DFT results

Calculations on SrPdAs2 (space group Cmcm) with r2SCAN yield a modulus of elasticity in shear of 26.7 GPa, a Young's modulus E of 71.7 GPa, a Poisson's coefficient ν of 0.34, a density of 6.45 g/cm³, a hydrostatic bulk modulus of 75.8 GPa and a Ranganathan–Ostoja-Starzewski anisotropy index of 0.42.
With r2SCAN, we obtain for AgV3O8 (space group P21/m) a modulus of elasticity in shear of 29.0 GPa, a Young's modulus E of 75.1 GPa, a Poisson's coefficient ν of 0.29, a density of 4.32 g/cm³, a hydrostatic bulk modulus of 45.2 GPa and a Ranganathan–Ostoja-Starzewski anisotropy index of 3.3.
Experimentally, UO2(SO4) (phase not stated) has a density of 5.24 g/cm³. Calculations on beta-UO2(SO4) with r2SCAN yield a modulus of elasticity in shear of 18.4 GPa, a Young's modulus E of 44.9 GPa, a Poisson's coefficient ν of 0.22, a density of 4.89 g/cm³, a hydrostatic bulk modulus of 19.3 GPa and a Ranganathan–Ostoja-Starzewski anisotropy index of 4.1.
Calculations on Mn13Fe3 (space group Amm2) with r2SCAN yield a modulus of elasticity in shear of 58.8 GPa, a Young's modulus E of 144 GPa, a Poisson's coefficient ν of 0.23, a density of 6.64 g/cm³, a hydrostatic bulk modulus of 88.3 GPa and a Ranganathan–Ostoja-Starzewski anisotropy index of 1.8.
Calculations on Y2CoGa2 (space group C2/m) with r2SCAN yield a modulus of elasticity in shear of 44.4 GPa, a Young's modulus E of 111 GPa, a Poisson's coefficient ν of 0.25, a density of 6.05 g/cm³, a hydrostatic bulk modulus of 74.7 GPa and a Ranganathan–Ostoja-Starzewski anisotropy index of 0.38.
Calculations on ErRh2B2C (space group I4/mmm) with r2SCAN yield a modulus of elasticity in shear of 51.7 GPa, a Young's modulus E of 144 GPa, a Poisson's coefficient ν of 0.39, a density of 9.30 g/cm³, a hydrostatic bulk modulus of 218 GPa and a Ranganathan–Ostoja-Starzewski anisotropy index of 3.2.
Calculations on BiSc2IrO8 (space group Cmmm) with r2SCAN yield a modulus of elasticity in shear of 83.0 GPa, a Young's modulus E of 216 GPa, a Poisson's coefficient ν of 0.30, a density of 7.01 g/cm³, a hydrostatic bulk modulus of 176 GPa and a Ranganathan–Ostoja-Starzewski anisotropy index of 2.2.
Calculations on Ta14AuS2 (space group R-3) with r2SCAN yield a modulus of elasticity in shear of 96.9 GPa, a Young's modulus E of 253 GPa, a Poisson's coefficient ν of 0.30, a density of 15.8 g/cm³, a hydrostatic bulk modulus of 214 GPa and a Ranganathan–Ostoja-Starzewski anisotropy index of 0.11.